DFT results

| crystal | case | theory | remark | q_Bader of the reacting Al atom at the transition state [e] | q_Bader of the reacting O atom at the transition state [e] | q_Bader of the reacting Mo atom at the transition state [e] | q_Bader of the reacting F atom at the transition state [e] |
|---|---|---|---|---|---|---|---|
| a-Al2O3 with a surface OH coverage of 7.2 per nm² | reaction MoOF4 → MoOF3* + F* at a full inhibitor layer of acetic acid (bound by AcOH + OH* → C2H3O2* + H2O; 5.4 per nm²), less one molecule per cell,, 1.11 nm² cell | r2SCAN+rVV10 | one patch of a glass that a learned potential made; the reference layer relaxed to a lower form; the slab has a lower form | 2.59 | -1.45 | 2.94 | -0.91 |